MgCd3SeTe3 in P3m1 by PET-OMAD-S+D3(BJ) (machine-learned potential) -> bulk modulus 45 GPa
Ir2Ru in Immm by DFT-r2SCAN -> bulk modulus 367 GPa
L12 yttrium trialuminide in Pm-3m by DFT-PBEsol -> bulk modulus 82 GPa
KAsS2 in P-3m1 by PET-OMat-S+D3(BJ) (machine-learned potential) -> bulk modulus 50 GPa
InNiSn in F-43m by PET-OMat-S (machine-learned potential) -> bulk modulus 78 GPa
TaZr2Mn in Immm by MACE-MPA-0 (machine-learned potential) -> bulk modulus 134 GPa
Ta4ZnAlN2 in P-6m2 by PET-OMat-S (machine-learned potential) -> bulk modulus 179 GPa
Zr3CoNi2Al3 in P-62m by PET-OMat-S (machine-learned potential) -> bulk modulus 132 GPa
KInMoWO8 in P3m1 by DFT-PBEsol -> bulk modulus 31 GPa
In6GaP7 in R3m by PET-MAD-S 1.6 (machine-learned potential) -> bulk modulus 66 GPa
Ni3Pb in P6_3/mmc by DFT-HSE06 -> bulk modulus 160 GPa
Sc4BS3 in Cmmm by DFT-HSE06 -> bulk modulus 105 GPa